Simulation summary

G0W0 from r2SCAN (with r2SCAN's spin-orbit coupling added) run on Al5As3S3 [Pmm2] finished: calculated lowest direct G₀W₀ quasiparticle gap including SOC = 2.80 eV, smallest vertical gap minus band gap by single-shot GW including spin-orbit effects = 0.00 eV